DFT results

Crystal, Case, Functional, Remark, Result
clean (110) facet of W, "reaction HfCl4 → HfCl3* + Cl* at a full inhibitor layer of acetone (bound by acetone → C3H5O* + ½ H2; 4.7 per nm²), 1.48 nm² cell, gas at 10 Pa", transition-state theory on r²SCAN+rVV10, "not checked against measurements; from a constrained structure, not a true saddle; the product can fall back, so it assumes a further step that takes 1 s; the top may be a constrained point on the way into the layer; with estimated vibrations", "log10 of the net turnover frequency in s⁻¹ at 150 °C, neglecting competing reactions -9.0; log10 of the net turnover frequency in s⁻¹ at 250 °C, neglecting competing reactions -9.9; log10 of the net turnover frequency in s⁻¹ at 350 °C, neglecting competing reactions -10.6"
amorphous HfO2 with 6.7 OH per nm², "reaction C8H11O2Si* + H2O → C8H12O3Si + H* at a full inhibitor layer of trimethoxy(phenyl)silane (bound by SiPh(OMe)3 + H* → SiC8H11O2* + CH4O; 2.5 per nm²), 1.19 nm² cell", r²SCAN+rVV10, this method missed its lab check on layers' densities and losses; one patch of a glass that a learned potential made, energy change of reaction from isolated reactants to adsorbed products 0.23 eV; energy of the separated products relative to the separated reactants 1.36 eV; by-product desorption energy 1.12 eV
TiN(111) with θ(O) = 1 at the next N sites and θ(H) = 1/3 on top of the O, "reaction C5H13O3Si* + H2O → C5H14O3Si + OH* at a full inhibitor layer of trimethoxy(propyl)silane (bound by Si(nPr)(OMe)3 + H* → SiC5H13O2* + CH4O; 1.8 per nm²), 1.62 nm² cell, gas at 10 Pa", transition-state theory on rev-vdW-DF2//r²SCAN+rVV10, r2SCAN+rVV10 missed its lab check on layers' densities and losses; a higher saddle may lie on the way, "log10 of the net turnover frequency in s⁻¹ at 150 °C, neglecting competing reactions -20.5; log10 of the net turnover frequency in s⁻¹ at 250 °C, neglecting competing reactions -16.3; log10 of the net turnover frequency in s⁻¹ at 350 °C, neglecting competing reactions -13.4; log10 of the net turnover frequency in s⁻¹ at 450 °C, neglecting competing reactions -11.4"
clean (0001) facet of Ru, "tetrakis(dimethylamido)hafnium adsorbed on a full inhibitor layer of CF3C2H4SH (bound by CF3C2H4SH → C3H4SF3* + ½ H2; 5.7 per nm²), 1.57 nm² cell", optB88-vdW//r²SCAN+rVV10, not checked against measurements, E_ads of the molecule (negative = bound) -0.73 eV